Computed values

anatase-type TiO₂ with 1 Zn on the Ti sublattice and 1 Zn in interstitial positions per 16 formula units (stress-free orthorhombic cell (Pmm2), most stable ordering examined, axes of the anatase prototype with a ≤ b) was studied in LDA (remark: the same calculation in PBEsol on the r2SCAN+rVV10 structure missed its lab check; functionals give different space groups), where its high-frequency dielectric constant along a equals 6.77, its ε_∞ along b equals 6.56 and its cc component of the high-frequency dielectric tensor ε_∞ equals 6.08.
a rutile TiO₂/HfO₂ (100) superlattice (alternating 7 and 1 cation planes, zero stress, space group P2/m, ideal rutile axes) was studied in LDA (remark: the same calculation in PBEsol on the r2SCAN+rVV10 structure missed its lab check; the rutile cell can't hold a distortion that may lower it), where its high-frequency dielectric constant along a equals 7.08, its ε_∞ along b equals 7.15 and its cc component of the high-frequency dielectric tensor ε_∞ equals 8.34.
Within PBEsol, anatase TiO2 with 1 B for Ti and 1 F for O in 16 formula units (lowest arrangement found, stress-free, space group P1, the ideal anatase cell's axes a ≤ b) (remark: the same calculation in PBEsol on the r2SCAN+rVV10 structure missed its lab check) is found to have a high-frequency dielectric constant along a of 6.41, an ε_∞ along b of 6.21 and a cc component of the high-frequency dielectric tensor ε_∞ of 5.99.
Within PBEsol on r²SCAN+rVV10 geometries, rock-salt MgO with 2 Ti in place of Mg and 4 Li in place of Mg in a 16 f.u. cell (lowest-energy config. found, stress = 0, SG C2/m, pseudocubic a ≤ b ≤ c) (remark: this method missed its lab check) is found to have a high-frequency dielectric constant along a of 3.70, an ε_∞ along b of 3.70 and a cc component of the high-frequency dielectric tensor ε_∞ of 3.73.
Within PBEsol, SrTiO₃ (perovskite, 8 f.u. cell, 1 Ca in place of Sr, 1 Zr in place of Ti) (stress-free P1 structure, one SQS configuration, axes of the pseudocubic cell with a ≤ b ≤ c) (remark: the same calculation in PBEsol on the r2SCAN+rVV10 structure missed its lab check) is found to have a high-frequency dielectric constant along a of 5.77, an ε_∞ along b of 5.83 and a cc component of the high-frequency dielectric tensor ε_∞ of 5.72.
perovskite BaTiO3 with 4 Na for Ba and 4 Ta for Ti in 8 formula units (one quasi-random cell, stress-free, space group Cc, pseudocubic axes a ≤ b ≤ c) was studied in PBEsol (remark: the same calculation in PBEsol on the r2SCAN+rVV10 structure missed its lab check), where its high-frequency dielectric constant along a equals 5.58, its ε_∞ along b equals 5.47 and its cc component of the high-frequency dielectric tensor ε_∞ equals 5.47.
Within LDA, Ruddlesden-Popper Sr₅Ti₄O₁₃ with 2 La_Sr + 2 Al_Ti in a supercell of 2 formula units (lowest-energy configuration found, zero stress, SG P1̄, ideal RP-cell axes a ≤ b) (remark: the same calculation in PBEsol on the r2SCAN+rVV10 structure missed its lab check) is found to have a high-frequency dielectric constant along a of 5.39, an ε_∞ along b of 5.39 and a cc component of the high-frequency dielectric tensor ε_∞ of 5.21.
Within LDA, rocksalt MgO with 4 Mg replaced by Cd in a supercell of 16 formula units (stress-free P1 structure, one SQS configuration, axes of the pseudocubic cell with a ≤ b ≤ c) (remark: the same calculation in PBEsol on the r2SCAN+rVV10 structure missed its lab check) is found to have a high-frequency dielectric constant along a of 3.76, an ε_∞ along b of 3.77 and a cc component of the high-frequency dielectric tensor ε_∞ of 3.87.
Within LDA, TiO₂ in the rutile structure with In on 2 of the Ti sites and 1 O site left vacant in 16 formula units (most stable configuration found, cell and ions fully relaxed, P1 symmetry, ideal rutile axes (a ≤ b)) (remark: the same calculation in PBEsol on the r2SCAN+rVV10 structure missed its lab check; the rutile cell can't hold a distortion that may lower it) is found to have a high-frequency dielectric constant along a of 6.44, an ε_∞ along b of 6.43 and a cc component of the high-frequency dielectric tensor ε_∞ of 7.49.